Calculated properties

Compound; Symmetry; System; Method; Remark; Relative energy vs. the C2 ordering with 100% heteroatomic pairs [meV per atom]
YScSi2O7; No. 15; C2 order with 33% unlike pairs; GGA-PBE; doubtful: it includes the strain energy of another functional's geometry; 19.83
ZrGeSi2O8; No. 5; C2 order with 50% unlike pairs; AM05; doubtful: it includes the strain energy of another functional's geometry; -0.727